HSE run on tetragonal CsMg4P3 (P4/mmm) finished: theoretical lowest direct bandgap = 2.182 eV
HISS+SOC run on Au2Te2S (C2/m) (remark: doubtful) finished: theoretical band gap = 0.2 eV
PET-OMAD-S (machine-learned potential) run on tetragonal ScHf2Pt3 (P4/mmm) (remark: without LO-TO splitting) finished: ω_max(Γ) = 223 cm-1
revTPSS run on cubic RuIr7 (Fm-3m) finished: density of states within about 0.2 eV of the Fermi energy = 0.853 states/eV per atom
GGA-PBEsol run on tetragonal Li2Pd3Zn (P4/mmm) finished: theoretical band gap = 0.0 eV
r²SCAN run on HfZrTiN2 (R3m) finished: density ρ = 8.684 g/cm³, average nearest-neighbor distance = 2.211 Å, lattice parameter a = 3.171 Å, c-axis length = 22.77 Å, Ti-site bond length averaged over the 3 nearest neighbours = 2.148 Å
TASK run on HgO (P63mc), on the lattice of CdO finished: density of states within about 0.2 eV of the Fermi energy = 0.055 states/eV per atom
HISS run on Zn2Cd2Se2TeS (P1) finished: effective mass of electrons = 0.15 m₀